MgCd2ZnO4 (Imma) was studied in r2SCAN meta-GGA, where its root-mean-square displacement of magnesium atoms along a at 298 K equals 0.077 Å, its √⟨u_b²⟩ of Mg at 298 K equals 0.075 Å, its rms displacement of Mg along c at 298 K equals 0.077 Å, its root-mean-square displacement of cadmium atoms along a at 298 K equals 0.073 Å, its √⟨u_b²⟩ of Cd at 298 K equals 0.072 Å and its rms displacement of Cd along c at 298 K equals 0.072 Å. Within r2SCAN+U, Mg2SnVO6 (P1) is found to have a root-mean-square displacement of magnesium atoms along a at 298 K of 0.068 Å, a √⟨u_b²⟩ of Mg at 298 K of 0.069 Å, an rms displacement of Mg along c at 298 K of 0.073 Å, a root-mean-square displacement of tin atoms along a at 298 K of 0.054 Å, a √⟨u_b²⟩ of Sn at 298 K of 0.055 Å and an rms displacement of Sn along c at 298 K of 0.057 Å.